DFT results

formula	symmetry	method	remark	E_form [eV/atom]	measured
Ge2InBiTe5	P-3m1	SevenNet-l3i5 (machine-learned potential)	doubtful: it includes the strain energy of another functional's geometry	-0.2	-
theta-TaN	P-6m2	DFT (PBEsol)	-	-1.3	TaN (phase not stated): formation enthalpy = -243.3 kJ/mol, or -1.261 eV/atom (298 K)
SnSi2O6	C2	WC	doubtful: it includes the strain energy of another functional's geometry	-2.3	-
In2PBr	R3m	DFT (LDA)	-	-0.3	-
AgCu5Pb2	Amm2	LAK	doubtful: it includes the strain energy of another functional's geometry	0.2	-
AgGaSeTe	Cm	PBEsol+D3(BJ)	doubtful: it includes the strain energy of another functional's geometry	-0.1	-
Al6N5P	Cm	MACE-MPA-0 (machine-learned potential)	-	-1.2	-
TiVCN	R3m	DFT (PBEsol)	-	-1.2	-